Computed values

At the BLYP+U level, fluorine at the oxygen position (F_O) (site 2 of 4) in ZrVO4 (space group #12) (12.5% F doping) shows a total spin magnetic moment of the cell of 3 μ_B and a largest atomic spin magnetic moment of 1.876 μ_B.